First-principles data

Crystal, Symmetry, Theory, Remark, ⟨v_F⟩ [10⁵ m/s]
HgHf2Ti, P4/mmm, r2SCAN meta-GGA, -, 2.674
Cu3Sn, I4/mmm, DFT (PBEsol), doubtful, 9.821
tetragonal Hf₂ZrRh, "P4/mmm, no. 123", HSE06 hybrid DFT, doubtful, 3.819
rhombohedral BaPd₂Ge, "R3̄m, no. 166", DFT (PBEsol), doubtful, 5.532
cubic W₃Mo, "Fm3̄m, no. 225", r²SCAN+SOC, -, 5.894
orthorhombic WMoRh₂, "Pmm2, no. 25", DFT (PBEsol), doubtful, 5.085
tetragonal AuInGa₂, "P4/mmm, no. 123", WC, doubtful, 9.374
L12 Pt₃Cd, -, SG4, doubtful, 3.961
TiGe, P4/mmm, OFR2, doubtful, 3.924
Ir3Ru, Pm-3m, HSE06 hybrid DFT, doubtful, 7.907
tetragonal Ni₂AuAl, "P4/mmm, no. 123", r2SCAN meta-GGA, -, 2.555
tetragonal Ta₃Ga, "P4/mmm, no. 123", DFT (PBEsol), doubtful, 4.188